With HSE06 hybrid DFT, we obtain for near-interface V_O, a-Al2O3 on bixbyite In2O3(001) (5.2 Å into the amorphous Al2O3 from interface 1, at a site bonded to 3 Al, Fermi level at the VBM of bixbyite In2O3, against O2 molecules) (remark: one site in one model; the defect moves or rebonds away from this site; not converged with the cell's size; not checked against measurements) a defect formation energy in charge state +1 of 2.61 eV.